## KTl2Br3 [No. 71], (010) face, slab thickness = 13.1 Å
r²SCAN results
VBM depth below vacuum: 5.62 eV